- amorphous InGaZnO<sub>4</sub> (a-InGaZnO<sub>4</sub>), Zn atom (bonded to 4 O; 3.58 Å from the defect) at an O vacancy (charge +2; the missing O was bonded to 1 In, 1 Ga and 2 Zn; nearest metals Ga at 2.0 Å, Zn at 2.1 Å, Zn at 2.2 Å, In at 2.4 Å and Ga at 3.5 Å): r2SCAN (remark: not checked against measurements; a learned potential made the glass; without the cell's charged background, about 0.2 eV higher per unit of positive charge; with the core hole its sign may differ) initial-state ΔBE(Zn 1s) vs. the Zn mean in the defect-free film 0.39 eV, ΔE<sub>B</sub>(Zn 1s, initial state) with respect to the same site in the defect-free cell 0.41 eV
- β-Si<sub>3</sub>N<sub>4</sub>(0001) surface terminated with 6.0 OH nm⁻² and 6.0 NH nm⁻², reaction O-[C3H9Si]* + MoO2Cl2 → O-MoOCl2(O[C3H9Si])* at a full inhibitor layer of (dimethylamino)trimethylsilane (bound by SiMe3(NMe2) + H* → SiC3H9* + C2H7N; 2.0 per nm²), less one molecule per cell,, surface cell area 1.50 nm², p = 10 Pa: transition-state theory on optB88-vdW//r2SCAN+rVV10 (remark: not checked against measurements; an unconfirmed saddle; the slab has a lower form; with estimated vibrations) log10 of the net rate per site in s⁻¹ at 250 °C, ignoring competing reactions -17.3, log10 of the net rate per site in s⁻¹ at 400 °C, ignoring competing reactions -13.5, log10 of the net rate per site in s⁻¹ at 550 °C, ignoring competing reactions -11.0
- cyclo-[C(CHC)CCCHCH] on Al-terminated RuAl(100): rev-vdW-DF2 minimum adsorbate–surface C–Al distance 1.94 Å, minimum adsorbate–surface C–Ru distance 2.34 Å, longest intra-adsorbate C-C bond length 1.47 Å
- gas-phase dissociation ZnMe2(thf) → ZnMe2 + THF, thf: tetrahydrofuran: ωB97M-V//ωB97X-D3(BJ) (remark: not checked against measurements) bond dissociation energy (BDE) at 0 K 0.28 eV